ReIr5 in Cmmm
functional: GGA-PBEsol
minimum optical phonon frequency ω_min at the Γ point (imaginary modes negative): 114.3 cm-1

Ba3SrHf2S8 in C2
functional: HSE
minimum optical phonon frequency ω_min at the Γ point (imaginary modes negative): 48.18 cm-1

Lu3RhNi2 in P4/mmm, on the lattice of Sc3RhNi2
functional: SevenNet-l3i5 (machine-learned potential)
minimum optical phonon frequency ω_min at the Γ point (imaginary modes negative): 56.76 cm-1

ZrW₂Mo₅ in I4/mmm
functional: r²SCAN
minimum optical phonon frequency ω_min at the Γ point (imaginary modes negative): 122.4 cm-1

chalcostibite CuSbS2 in Pnma, -1.6% uniaxial strain along [010]
functional: MACE-MPA-0 (machine-learned potential)
minimum optical phonon frequency ω_min at the Γ point (imaginary modes negative): 31.42 cm-1

Ni₄NbWAl₆ in C2/m, using the Ti₄NbWAl₆ cell parameters
functional: PET-OMat-S (machine-learned potential)
minimum optical phonon frequency ω_min at the Γ point (imaginary modes negative): -44.96 cm-1

Rb₃AlGa₂O₆ in C2/m
functional: r²SCAN
minimum optical phonon frequency ω_min at the Γ point (imaginary modes negative): 74.33 cm-1
average high-frequency dielectric constant: 3.564
long-wavelength index of refraction (isotropic average): 1.888

VPd2Al in Fm-3m, on the lattice of VNi2Al
functional: HSE
minimum optical phonon frequency ω_min at the Γ point (imaginary modes negative): 183.9 cm-1

Ca₂BiBr in R3̄m
functional: HSE
minimum optical phonon frequency ω_min at the Γ point (imaginary modes negative): 28.27 cm-1

Al₃B₂P₃As₂ in R3m, +0.75% biaxial strain parallel to (0001)
functional: MACE-MPA-0 (machine-learned potential)
minimum optical phonon frequency ω_min at the Γ point (imaginary modes negative): 65.14 cm-1

NaAg₄Cl₅ in I4/mmm
functional: r2SCAN+D4
minimum optical phonon frequency ω_min at the Γ point (imaginary modes negative): 22.81 cm-1
average high-frequency dielectric constant: 4.087
long-wavelength index of refraction (isotropic average): 2.022
double refraction (ne − no): -0.029

GaAl₃As₃Sb in P3m1, +2.4% biaxial strain parallel to (0001)
functional: PET-MAD-S 1.6 (machine-learned potential)
minimum optical phonon frequency ω_min at the Γ point (imaginary modes negative): 48.16 cm-1